DFT (r2SCAN) predicts that a Zn atom (neighbours O at 1.86, 1.94 and 2.02 Å; nearest metal Zn at 2.84 Å; 2.21 Å from the defect) at an O vacancy with one H 3.5 Å away (charge 0; as H on metal; the missing O was bonded to 1 In, 1 Ga and 2 Zn; the metals nearest to the vacant site are Zn at 1.6 Å, Ga at 2.1 Å, Zn at 2.2 Å, Zn at 2.2 Å and Zn at 3.6 Å) in InGaZnO₄ in the amorphous state (remark: not checked against measurements; a learned potential made the glass; the isotropic part lacks core polarization; this form is never the stable one in HSE06) has an isotropic ⁶⁷Zn hyperfine coupling constant of 62.5 MHz, a smallest-magnitude ⁶⁷Zn A-tensor principal component of 55.7 MHz, an intermediate-magnitude principal value of the ⁶⁷Zn hyperfine tensor of 57.8 MHz and a ⁶⁷Zn hyperfine coupling A_zz (largest-magnitude principal value) of 73.9 MHz.